{"compound": "amorphous phase of InGaZnO4 (270 K/ps quench)", "system": "Zn atom (bonded to 5 O at 1.95 to 2.43 Å), quenched sample no. 4, free of defects", "method": "r²SCAN with semicore states", "remark": "such values missed their lab check; a learned potential made the glass", "quadrupole coupling C_Q of ⁶⁷Zn [MHz]": -22.6}
{"compound": "amorphous In-Ga-Zn oxide (In:Ga:Zn = 2:3:1)", "system": "Zn atom (bonded to 4 O; 3.71 Å from the defect) at interstitial H (charge -1; as H on metal; nearest metals Zn at 1.6 Å, Ga at 2.6 Å, Ga at 2.7 Å, Ga at 3.1 Å and Ga at 3.1 Å)", "method": "r2SCAN meta-GGA", "remark": "such values missed their lab check; a learned potential made the glass; usually not the lowest form at this charge", "quadrupole coupling C_Q of ⁶⁷Zn [MHz]": 23.3, "field-gradient asymmetry η": 0.64}
{"compound": "amorphous indium gallium zinc oxide with an atomic ratio of In:Ga:Zn = 2:1:1", "system": "Zn atom (bonded to 4 O; 3.59 Å from the defect) at an O vacancy (charge 0; the missing O was bonded to 3 In and 1 Zn; nearest metals Zn at 1.7 Å, In at 2.1 Å, In at 2.1 Å, In at 2.6 Å and In at 3.5 Å)", "method": "r2SCAN meta-GGA", "remark": "such values missed their lab check; a learned potential made the glass", "quadrupole coupling C_Q of ⁶⁷Zn [MHz]": 25.4, "field-gradient asymmetry η": 0.88}
{"compound": "amorphous indium gallium zinc oxide with an atomic ratio of In:Ga:Zn = 1:1:4", "system": "Zn atom (bonded to 4 O; 2.69 Å from the defect) at interstitial H (charge +1; as a hydroxyl; nearest metals Zn at 2.4 Å, Zn at 2.4 Å, Zn at 2.5 Å, Zn at 2.7 Å and Zn at 2.8 Å)", "method": "r2SCAN meta-GGA", "remark": "such values missed their lab check; a learned potential made the glass", "quadrupole coupling C_Q of ⁶⁷Zn [MHz]": 15.1, "field-gradient asymmetry η": 0.86}
{"compound": "amorphous indium zinc oxide with an atomic In:Zn ratio of 1:3", "system": "Zn atom (bonded to 4 O; 3.47 Å from the defect) at an O vacancy holding one H (charge +1; as H on metal; the missing O was bonded to 1 In and 3 Zn; nearest metals Zn at 1.7 Å, In at 2.1 Å, Zn at 2.2 Å, Zn at 2.5 Å and Zn at 3.1 Å)", "method": "LAK on r²SCAN geometries", "remark": "such values missed their lab check; a learned potential made the glass", "quadrupole coupling C_Q of ⁶⁷Zn [MHz]": -17.9}
{"compound": "amorphous indium gallium zinc oxide with an atomic ratio of In:Ga:Zn = 2:1:2", "system": "Zn atom (bonded to 3 O and 1 H; to 4 O without the defect; 1.74 Å from the defect) at an O vacancy holding one H (charge -1; as H on metal; the missing O was bonded to 1 In, 1 Ga and 2 Zn; nearest metals Ga at 1.5 Å, In at 1.9 Å, Zn at 2.2 Å, In at 3.0 Å and In at 3.6 Å)", "method": "LAK on r²SCAN geometries", "remark": "such values missed their lab check; a learned potential made the glass; metals trap two of the electrons, and in HSE06 such forms are almost never as stable as charge +1", "quadrupole coupling C_Q of ⁶⁷Zn [MHz]": 35.2}
{"compound": "amorphous indium zinc oxide with an atomic In:Zn ratio of 1:5", "system": "Zn atom (bonded to 4 O; 3.48 Å from the defect) at interstitial H (charge -1; as H on metal; nearest metals Zn at 1.7 Å, Zn at 1.9 Å, Zn at 2.3 Å, Zn at 2.6 Å and Zn at 3.1 Å)", "method": "LAK on r²SCAN geometries", "remark": "such values missed their lab check; a learned potential made the glass; usually not the lowest form at this charge", "quadrupole coupling C_Q of ⁶⁷Zn [MHz]": 35.1}
{"compound": "amorphous In-Ga-Zn oxide (In:Ga:Zn = 1:3:2)", "system": "Zn atom (bonded to 4 O; 3.90 Å from the defect) at an O vacancy holding one H (charge -1; as H on metal; the missing O was bonded to 1 Ga and 3 Zn; nearest metals Ga at 1.6 Å, Zn at 1.6 Å, Ga at 2.0 Å, Ga at 3.2 Å and Ga at 3.3 Å)", "method": "r2SCAN meta-GGA", "remark": "such values missed their lab check; a learned potential made the glass; it may ionize in a larger cell; metals trap two of the electrons, and in HSE06 such forms are almost never as stable as charge +1", "quadrupole coupling C_Q of ⁶⁷Zn [MHz]": 24.4, "field-gradient asymmetry η": 0.20}
{"compound": "amorphous In-Ga-Zn oxide (In:Ga:Zn = 2:1:3)", "system": "Zn atom (bonded to 4 O; to 5 O without the defect; 2.44 Å from the defect) at an O vacancy holding two H (charge +2; as one H on metal and a hydroxyl; the missing O was bonded to 1 In and 2 Zn; nearest metals Zn at 1.9 Å, In at 2.2 Å, Zn at 2.4 Å, In at 3.1 Å and Zn at 3.6 Å)", "method": "LAK on r²SCAN geometries", "remark": "such values missed their lab check; a learned potential made the glass", "quadrupole coupling C_Q of ⁶⁷Zn [MHz]": 52.8}
{"compound": "amorphous indium gallium zinc oxide with an atomic ratio of In:Ga:Zn = 1:3:6", "system": "Zn atom (bonded to 4 O; to 5 O without the defect; 2.51 Å from the defect) at an O vacancy holding one H (charge +1; as H on metal; the missing O was bonded to 2 Ga and 2 Zn; nearest metals Ga at 1.8 Å, Ga at 2.3 Å, Zn at 2.3 Å, Zn at 2.5 Å and Zn at 3.2 Å)", "method": "HSE06 on r²SCAN geometries", "remark": "such values missed their lab check; a learned potential made the glass", "quadrupole coupling C_Q of ⁶⁷Zn [MHz]": 30.8}
{"compound": "amorphous indium gallium zinc oxide with an atomic ratio of In:Ga:Zn = 3:1:2", "system": "Zn atom (bonded to 4 O at 1.91 to 2.09 Å), quenched sample no. 4, free of defects", "method": "r²SCAN with semicore states", "remark": "such values missed their lab check; a learned potential made the glass; the sign means little, as η is near 1", "quadrupole coupling C_Q of ⁶⁷Zn [MHz]": 24.2}
{"compound": "amorphous indium gallium zinc oxide with an atomic ratio of In:Ga:Zn = 1:1:2", "system": "Zn atom (bonded to 4 O; 3.22 Å from the defect) at an O vacancy holding two H (charge +2; as one H on metal and a hydroxyl; the missing O was bonded to 1 In and 3 Zn; nearest metals Zn at 2.0 Å, Zn at 2.0 Å, In at 2.1 Å, Zn at 2.4 Å and Zn at 3.6 Å)", "method": "r2SCAN meta-GGA", "remark": "such values missed their lab check; a learned potential made the glass", "quadrupole coupling C_Q of ⁶⁷Zn [MHz]": -18.5, "field-gradient asymmetry η": 0.49}
{"compound": "amorphous indium gallium zinc oxide with an atomic ratio of In:Ga:Zn = 4:2:3", "system": "Zn atom (bonded to 5 O; 2.95 Å from the defect) at interstitial H (charge -1; as a hydroxyl; nearest metals In at 2.6 Å, In at 2.8 Å, Zn at 2.8 Å, In at 2.9 Å and Zn at 3.0 Å)", "method": "r2SCAN meta-GGA", "remark": "such values missed their lab check; a learned potential made the glass; it may ionize in a larger cell; metals trap two of the electrons, and in HSE06 such forms are almost never as stable as charge +1; the sign means little, as η is near 1", "quadrupole coupling C_Q of ⁶⁷Zn [MHz]": -11.4, "field-gradient asymmetry η": 0.99}
{"compound": "amorphous In-Ga-Zn oxide (In:Ga:Zn = 3:1:1)", "system": "Zn atom (bonded to 5 O at 1.94 to 2.21 Å), defect-free, quenched sample 2", "method": "HSE06 on r²SCAN geometries", "remark": "such values missed their lab check; a learned potential made the glass", "quadrupole coupling C_Q of ⁶⁷Zn [MHz]": -14.5}